Computed values

Formula & Space group & Theory & Shortest P–neighbor distance in the first coordination shell [Å] & Longest P bond length in the first coordination shell [Å] \\
\hline
monoclinic AsNb₂P₃Ta₂ & C2, no. 5 & r2SCAN meta-GGA & 2.525 & 2.569 \\
monoclinic NiPS₃ (nickel hexathiohypodiphosphate) & C2/m, no. 12 & r2SCAN+rVV10 & 2.029 & 2.161 \\
monoclinic ClN₂PTa₂ & Pc, no. 7 & DFT (PBE) & 2.527 & 2.535 \\
monoclinic AlGa₃In₂P₆ & Cm, no. 8 & DFT (PBEsol) & 2.321 & 2.532 \\
monoclinic Ga₂NP & Cm, no. 8 & DFT (PBEsol) & 2.249 & 2.352 \\
LiPSe2 & Cc & DFT (PBE) & 2.239 & 2.373 \\